DFT results

According to r²SCAN with a full core hole, an O atom (of a hydroxyl; neighbours Zn at 1.99 Å (which has 4 O), Zn at 2.04 Å (6 O), In at 2.15 Å (6 O); H at 1.007 Å; 1.01 Å from the defect) at interstitial H (charge +1; as a hydroxyl; nearest metals Zn at 2.3 Å, Zn at 2.3 Å, Zn at 2.6 Å, Zn at 2.6 Å and In at 2.8 Å) in amorphous InGaZnO4 (1 eV smearing, energy calibration from the experimental ZnO peak position) (remark: not checked against measurements; a learned potential made the glass) has an O K-edge absorption intensity at the top of peak 1 of 5 (as a cross section) of 0.84 Mb, a σ_abs at O K-edge peak 2 of 5 of 0.85 Mb, a σ_abs at the 3rd of 5 O K-edge peaks of 1.02 Mb, an O K-edge absorption cross section at the 4th of 5 peaks of 1.08 Mb and an O K-edge absorption cross section at the 5th of 5 peaks of 0.48 Mb.